DFT results

Q: What does r2SCAN meta-GGA give for the (111) face of cubic Mg$_3$Sc (Pm$\bar{3}$m)?
A: The specific surface energy is 0.9 J/m2.

Task: estimate the r2SCAN meta-GGA result for the (100) face of orthorhombic AlMoHf (Amm2).
Answer: specific surface energy 2.1 J/m2

Q: What does RPBE give for the (001) face of tetragonal Au$_4$Cu$_3$ (I4/mmm)?
A: The specific surface energy is 0.6 J/m2.

Task: estimate the r2SCAN+rVV10 result for the (011) face of orthorhombic InNbTe$_2$O$_8$ (Pca2$_1$).
Answer: specific surface energy 1.1 J/m2